Simulation summary

[rSCAN] cubic beryllium sulfide (BeS) (F4̄3m, no. 216), cell parameters taken from BeSe: calculated minimum direct energy gap = 5.074 eV
[mBEEF] tetragonal Ag₂HgGeS₄ (I4̄2m, no. 121), biaxially strained by -3% in the (001) plane: V/N = 23.0 Å^3/atom
[r²SCAN] cubic Rb₂PdH₆ (Fm3̄m, no. 225), -1.6% uniaxial deformation along [110] (remark: without LO-TO splitting): ω_max(Γ) = 1970 cm^-1
[HSE06] Zr5Ru3 (P4/mmm): V/N = 18.5 Å^3/atom
[PBEsol] NiPdZn10 (C2/m): DOS within ~0.4 eV of EF = 0.265 states/eV per atom
[r²SCAN+D3(BJ)] Sn3SSe5 (R3), +1.2% shear strain between [1-100] and [11-20]: strain energy Es = 0.486 meV atom⁻¹, shear stress component = 0.504 GPa
[r²SCAN] rhombohedral InAl₆N₇ (R3m, no. 160) (remark: without LO-TO splitting): ω_max(Γ) = 885 cm^-1
[SevenNet-0 (machine-learned potential)] tetragonal VCu₂Pd (I4/mmm, no. 139): K0 = 137 GPa
[HSE12] cubic NbAl (Fd3̄m, no. 227): V/N = 16.6 Å^3/atom
[PET-OMat-S (machine-learned potential)] GaAlN2 (Pmm2): formation energy from the elements = -0.98 eV/atom
[N12] monoclinic Rb₂KTlCl₄ (P2/m, no. 10): formation energy from the elements = -1.66 eV/atom
[N12-SX] trigonal ordered Ge₀.₇₅Si₀.₂₅ (P3̄m1, no. 164): calculated minimum direct energy gap = 1.092 eV
[HSE06] Mg2Cd2HgTe5 (R3m), -2.4% biaxial strain in the (0001) plane: calculated minimum direct energy gap = 1.348 eV, strain energy Es = 9.246 meV atom⁻¹, average in-plane stress (tensile positive) = -1.807 GPa
[PBEsol] tetragonal PbAl₂S₄ (I422, no. 97): lowest optical-branch frequency at the BZ center (negative for an imaginary mode) = 14.76 cm^-1, average electronic part of the relative permittivity = 7.353, long-wavelength index of refraction (isotropic average) = 2.712, Δn (ne − no) = -0.120
[HSE06] Mo2N (R-3m) (remark: without LO-TO splitting): ω_max(Γ) = 665 cm^-1
[PBEsol] CdSiF6 (R-3): V/N = 12.7 Å^3/atom
[HSE06] cubic LiZnGe (F4̄3m, no. 216): calculated energy band gap = 0.00 eV
[r²SCAN] monoclinic ordered Ba₂SeBr₀.₅Cl₁.₅ (Cm, no. 8): static dielectric constant κ = 9.5
[TASK] trigonal VW₂ (P3̄m1, no. 164): DOS within ~0.2 eV of EF = 0.489 states/eV per atom, average band velocity magnitude at EF = 6.333 10⁵ m/s
[r²SCAN] trigonal ordered HgS₀.₅Te₀.₅ (P3m1, no. 156): lowest optical-branch frequency at the BZ center (negative for an imaginary mode) = 12.07 cm^-1
[PBEsol] monoclinic Ba₂MgO₂Cl₂ (C2/m, no. 12): V/N = 22.0 Å^3/atom
[PBEsol] PrIrSi (P4/nmm): formation energy from the elements = -0.94 eV/atom
[PBEsol] trigonal YBiO₂S (P3m1, no. 156): orientationally averaged effective hole mass (harmonic average) = 0.634 mₑ, shear modulus (VRH average) = 53.85 GPa, isotropic Young's modulus in the Voigt–Reuss–Hill (VRH) scheme = 140.1 GPa, stiffness matrix element C11 = 176.7 GPa, stiffness matrix element C12 = 87.58 GPa
[r²SCAN] monoclinic CoInO₄ (P2₁/c, no. 14): lowest optical-branch frequency at the BZ center (negative for an imaginary mode) = 93.40 cm^-1
[PET-OMat-S+D3(BJ) (machine-learned potential)] Cd7S2Se2Te3 (R3m): K0 = 46 GPa
[PBEsol] orthorhombic TiCuZnIn (Pmmm, no. 47): V/N = 15.6 Å^3/atom
[PBEsol] cubic MnIn₄ (Im3̄m, no. 229): total magnetic moment per atom = 0.00 μB/atom
[r²SCAN] monoclinic RbCdClBr₂ (P2₁/m, no. 11), biaxially strained by +1.5% in the (001) plane: lowest optical-branch frequency at the BZ center (negative for an imaginary mode) = 36.57 cm^-1, average electronic part of the relative permittivity = 3.001, long-wavelength index of refraction (isotropic average) = 1.732
[r²SCAN+D3(BJ)-ATM] monoclinic LaGaOSeS (P2₁/m, no. 11): electron effective mass = 0.79 mₑ
[r²SCAN+D4] monoclinic Ba₂AgAuO₄ (C2/m, no. 12) (remark: doubtful: the cell and its end members may not have kept one structure): alloy formation enthalpy from the C2/m parent compounds BaAuO₂ and BaAgO₂ = 54.26 meV atom⁻¹
[HSE12s] rhombohedral AuCrSe₂ (R3m, no. 160): total magnetic moment per atom = 0.75 μB/atom
[HSE06] Ta2CuCS2 (P3m1): V/N = 14.6 Å^3/atom